{"compound": "AgHF2", "space_group": "P4/mmm", "method": "r2SCAN+D4", "formation energy [eV/atom]": -1.42}
{"compound": "ScGeS3", "space_group": "R-3", "method": "rev-vdW-DF2", "formation energy [eV/atom]": -1.13}
{"compound": "GaS", "space_group": "C2/m", "method": "r2SCAN+rVV10", "formation energy [eV/atom]": -0.65, "experiment": "GaS (P63/mmc): formation enthalpy -196 kJ/mol"}
{"compound": "Zr2AsN", "space_group": "R-3m", "method": "DFT-r2SCAN", "formation energy [eV/atom]": -1.47}
{"compound": "PdCaSb", "space_group": "Pnma", "method": "DFT-PBE", "formation energy [eV/atom]": -0.93}
{"compound": "Ba6Na23B30", "space_group": "P4/mmm", "method": "DFT-r2SCAN", "formation energy [eV/atom]": -0.28}
{"compound": "OsOF4", "space_group": "P212121", "method": "r2SCAN+rVV10", "formation energy [eV/atom]": -1.72}
{"compound": "Cs2PtH6", "space_group": "Fm-3m", "method": "r2SCAN+rVV10", "formation energy [eV/atom]": -0.47}
{"compound": "BiCaBr2", "space_group": "R-3m", "method": "r2SCAN+rVV10", "formation energy [eV/atom]": -1.70}
{"compound": "ZnCdGe2O6", "space_group": "R-3", "method": "DFT-r2SCAN", "formation energy [eV/atom]": -1.69}
{"compound": "GaTa3B4", "space_group": "P-6m2", "method": "DFT-r2SCAN", "formation energy [eV/atom]": -0.67}
{"compound": "Zr2MnLi4Br12", "space_group": "Cmmm", "method": "r2SCAN+rVV10", "formation energy [eV/atom]": -1.59}